Calculated properties

## SnSiO4 [I-4]
HSE06@PBE results
theoretical energy band gap: 5.06 eV

## PbIn9 [C2]
PBEsol results
atomic volume: 26.2 Å³/atom

## InAlPAs [R3m]
SCAN results
theoretical energy band gap: 1.66 eV

## InLi3O2 [R-3m]
SevenNet-0 (machine-learned potential) results
remark: doubtful: it relaxed to a cell whose proportions differ from the given one's by over 8%; without LO-TO splitting
highest Γ-point phonon frequency: 671 cm^-1